DFT results

compound	space group	case	theory	remark	result
Ge(100)-(2×1) with the dangling bond of every dimer atom saturated by one H	-	F atom (bonded to Ge of the surface; accepting an H bond from F) of reacted F2 (split into HF (with H from the slab, with no bond to the surface) and F (on Ge)), adsorbed at an areal density of 0.78/nm²	HSE06 ΔSCF on r2SCAN+rVV10 geometries	not checked against measurements; other products may be lower	core-level F 1s binding-energy shift (relative to F bonded to F in gaseous F2) -7.44 eV
MgO(100) (clean surface)	-	F atom (bonded to 3 Mg of the surface) of reacted XeF2 (split into Xe (with no bond to the surface) and 2 × F (on Mg)), adsorbed at an areal density of 0.71/nm²	HSE06 ΔSCF on r2SCAN+rVV10 geometries	not checked against measurements; other products may be lower	core-level F 1s binding-energy shift (relative to F bonded to Xe in gaseous XeF2) -1.99 eV
GaAs(110) (clean surface)	-	F atom (in F5W; bonded to W; F-W 1.89 Å; one of 4 alike) of the adsorbed product of the step WF6 → WF5* + F*, adsorbed at an areal density of 0.74/nm²	HSE06 ΔSCF on r2SCAN+rVV10 geometries	not checked against measurements; the product may have lower forms; less sure, as electrons probably drifted into a level that the hole pulls down	core-level F 1s binding-energy shift (relative to F bonded to W in gaseous WF6) -3.25 eV
bare amorphous InGaZnO4	-	F atom (bonded to C; F-C 1.35 Å; one of 5 alike) of intact adsorbed hexafluorobutadiene, coverage 0.86 per nm²	r2SCAN ΔSCF on r2SCAN+rVV10 geometries	not checked against measurements; one small patch, and a learned potential made the glass; a bond of the surface opens	core-level F 1s binding-energy shift (relative to F bonded to C in gaseous C4F6, a mean over 5 such atoms) -2.07 eV; initial-state part of the F 1s shift (relative to F bonded to C in gaseous C4F6, a mean over 5 such atoms) -0.91 eV; final-state (screening) part of the F 1s shift (relative to F bonded to C in gaseous C4F6, a mean over 5 such atoms) -1.16 eV
hexagonal La2O3	P-3m1	F on O's site next to Ge on La's site, charge +2, on the O site with 6 La at 2.73 Å, atom: F with 5 La at 2.54 to 2.88 Å and 6 O at 2.94 to 3.22 Å, part of the defect	PBEsol ΔSCF on r2SCAN geometries	such values missed their lab check, which had only other elements	core-level F 1s binding-energy shift (relative to F on O's site at charge +1) -0.25 eV
clean amorphous Al₂O₃	-	F atom (in F5W; bonded to W, and to Al of the surface; F-W 2.12 Å, F-surface Al 1.78 Å) of reacted WF6 (split into F5W (on Al and O) and F (on Al)), adsorbed at an areal density of 0.90/nm²	r2SCAN ΔSCF on r2SCAN+rVV10 geometries	not checked against measurements; one small patch, and a learned potential made the glass; other products may be lower; less sure, as electrons probably drifted into a level that the hole pulls down	core-level F 1s binding-energy shift (relative to F bonded to W in gaseous WF6) -0.71 eV; final-state (screening) part of the F 1s shift (relative to F bonded to W in gaseous WF6) -0.55 eV
pristine Cu(111)	-	F atom (bonded to Ta; F-Ta 1.88 Å; one of 4 alike) of intact adsorbed TaF5, adsorbed at an areal density of 1.14/nm²	PBEsol ΔSCF on r2SCAN+rVV10 geometries	not checked against measurements	core-level F 1s binding-energy shift (relative to F bonded to Ta in gaseous TaF5, a mean over 5 such atoms, after adding the adsorbate-free surface's work function) -3.39 eV
amorphous HfO₂ surface with F at an areal density of 6.7 atoms/nm²	-	F atom (in ClF; bonded to Cl, and to Hf of the surface) of reacted ClF3 (split into ClF2 (on Hf) and F (on Hf)), adsorbed at an areal density of 0.84/nm²	r2SCAN ΔSCF on r2SCAN+rVV10 geometries	not checked against measurements; one small patch, and a learned potential made the glass; the surface is metastable, as it has a lower form; other products may be lower; less sure, as electrons probably drifted into a level that the hole pulls down	core-level F 1s binding-energy shift (relative to F bonded to Cl in gaseous ClF3, a mean over 3 such atoms) -2.18 eV; final-state (screening) part of the F 1s shift (relative to F bonded to Cl in gaseous ClF3, a mean over 3 such atoms) -1.76 eV
clean NiSi(010) slab (Miller indices referred to the Pnma cell with b shortest)	-	F atom (bonded to Si; one of 2 alike) of intact adsorbed SiF2, adsorbed at an areal density of 0.89/nm²	r2SCAN ΔSCF on r2SCAN+rVV10 geometries	not checked against measurements; the thin slab distorts; the surface is metastable, as it has a lower form; at best metastable, as a reacted form is lower	core-level F 1s binding-energy shift (relative to F bonded to Si in gaseous SiF2, after adding the adsorbate-free surface's work function) -2.86 eV; initial-state part of the F 1s shift (relative to F bonded to Si in gaseous SiF2, after adding the adsorbate-free surface's work function) -0.35 eV; final-state (screening) part of the F 1s shift (relative to F bonded to Si in gaseous SiF2, after adding the adsorbate-free surface's work function) -2.51 eV
Mo(110), with half a layer of O in threefold hollows (2×1)	-	F atom (in C5HF6O2; bonded to C; one of 6 alike) of reacted hexafluoroacetylacetone (enol) (split into C5HF6O2 (on Mo) and H (on O)), coverage 0.89 per nm²	r2SCAN ΔSCF on r2SCAN+rVV10 geometries	not checked against measurements; other products may be lower	core-level F 1s binding-energy shift (relative to F bonded to C in gaseous Hhfac, a mean over 6 such atoms, after adding the adsorbate-free surface's work function) -2.45 eV; initial-state part of the F 1s shift (relative to F bonded to C in gaseous Hhfac, a mean over 6 such atoms, after adding the adsorbate-free surface's work function) -0.14 eV; final-state (screening) part of the F 1s shift (relative to F bonded to C in gaseous Hhfac, a mean over 6 such atoms, after adding the adsorbate-free surface's work function) -2.31 eV
bare W(110)	-	F atom (bonded to 2 W of the surface; one of 2 alike) of reacted CF3 (split into CF (on W) and 2 × F (on W)), coverage 0.88 per nm²	RPBE ΔSCF on r2SCAN+rVV10 geometries	not checked against measurements; other products may be lower	core-level F 1s binding-energy shift (relative to F bonded to H in gaseous HF, after adding the adsorbate-free surface's work function) -5.18 eV
pristine Pt(111)	-	F atom (in ClF; bonded to Cl) of reacted ClF3 (split into ClF (on Pt) and 2 × F (on Pt)), adsorbed at an areal density of 0.94/nm²	PBEsol ΔSCF on r2SCAN+rVV10 geometries	not checked against measurements; other products may be lower	core-level F 1s binding-energy shift (relative to F bonded to Cl in gaseous ClF3, a mean over 3 such atoms, after adding the adsorbate-free surface's work function) -4.18 eV